We ran PBE on In2AlP2As (Imm2) (on the lattice of In2GaP2As) and found that its hole mass (harmonic mean over directions) is 0.152 m_e.
When Bi2CoFeO6 (R3) is calculated with PBEsol (remark: doubtful: the gap is so narrow that the bands may be inverted), the hole mass (harmonic mean over directions) is 0.856 m_e.
We ran PBEsol+U on GeTi3O8 (P2/m) and found that its hole mass (harmonic mean over directions) is 1.773 m_e.
When WMoS3Se (Cm) (+1.5% biaxial strain in the (100) plane) is calculated with r2SCAN+rVV10, the hole mass (harmonic mean over directions) is 0.626 m_e.
When TiSn2S6 (P-3m1) (+1.2% biaxial strain in the (0001) plane) is calculated with PBE+D3(BJ) (remark: doubtful), the hole mass (harmonic mean over directions) is 0.877 m_e.
When GaAl4P4As (R3m) (at 8 GPa) is calculated with r²SCAN, the hole mass (harmonic mean over directions) is 0.359 m_e.
When Sr2ZnN2 (I4/mmm) (-1% biaxial strain in the (100) plane) is calculated with GLLB-SC (remark: doubtful), the hole mass (harmonic mean over directions) is 0.848 m_e.
When YSeH (P-6m2) (+1% biaxial strain in the (0001) plane) is calculated with mBJ+SOC, the hole mass (harmonic mean over directions) is 0.299 m_e.